Calculated properties

formula	case	functional	remark	result
Si(111), with one F on each top Si atom	etch step (*Si)SiF3 + *Si-F → *Si + *Si + SiF4(g) (SiF4 leaving, with a neighbour's F; once the site has reacted with 2 F2), 1.15 nm² cell	transition-state theory on HSE06-D3(BJ)//r²SCAN+rVV10	r2SCAN+rVV10 missed its lab check on barriers; an adsorbed atom starts beneath the surface	log10 of the barrier-crossing rate constant in s⁻¹ at 25 °C -3.8; log10 of the barrier-crossing rate constant in s⁻¹ at 250 °C 3.6; log10 of the barrier-crossing rate constant in s⁻¹ at 600 °C 7.5
hydrogen-covered silicon (001)-2×1 surface with its in-plane lattice parameter changed by +3.0%	reaction Ge (second layer) + Si (top layer) → Ge (top layer) + Si (second layer) (direct exchange between the top two layers; the two bonded atoms swap places directly, with no adatom or vacancy to help), periodic surface cell, 2.51 nm²	transition-state theory on rev-vdW-DF2//r²SCAN+rVV10	not checked against measurements	log₁₀ of the first-order rate constant for barrier crossing at 400 °C, in s⁻¹ -9.4; log₁₀ of the first-order rate constant for barrier crossing at 600 °C, in s⁻¹ -4.0; log₁₀ of the first-order rate constant for barrier crossing at 800 °C, in s⁻¹ -0.6; log₁₀ of the first-order rate constant for barrier crossing at 1000 °C, in s⁻¹ 1.8
amorphous SiO2 with 4.1 OH per nm²	etch step (*O)2Si(OH)2 + HF(g) + H2O(g) → (*O)2SiF(OH) + H2O(g) + H2O(g) (HF replacing OH, with H2O as the proton's relay), at a site where one Si atom starts bonded to O at 1.60, O at 1.63, O at 1.64, O at 1.64 Å, 1.45 nm² cell	transition-state theory on rev-vdW-DF2//r²SCAN+rVV10	r2SCAN+rVV10 missed its lab check on barriers; one patch of a glass that a learned potential made; one site of one small amorphous model; the products lie above the transition state; the surface is metastable, as it has a lower form	base-10 logarithm of the forward rate constant in s⁻¹ at 25 °C, with the adsorbed state as the initial state -0.1; base-10 logarithm of the forward rate constant in s⁻¹ at 250 °C, with the adsorbed state as the initial state 4.7; base-10 logarithm of the forward rate constant in s⁻¹ at 600 °C, with the adsorbed state as the initial state 7.2
β-Si3N4(0001) bearing 6.0 NH2 groups and 6.0 NH groups per nm²	reaction N-H* + Si(OEt)4 → N-Si(OEt)3* + EtOH (first ligand exchange), periodic surface cell, 1.50 nm²	transition-state theory on r²SCAN+rVV10	this method missed its lab check on barriers; a higher saddle may lie on the way	base-10 logarithm of the rate constant (s⁻¹) at 100 °C, with the adsorbed state as the initial state -2.6; base-10 logarithm of the rate constant (s⁻¹) at 200 °C, with the adsorbed state as the initial state 0.6; base-10 logarithm of the rate constant (s⁻¹) at 300 °C, with the adsorbed state as the initial state 2.7; base-10 logarithm of the rate constant (s⁻¹) at 400 °C, with the adsorbed state as the initial state 4.1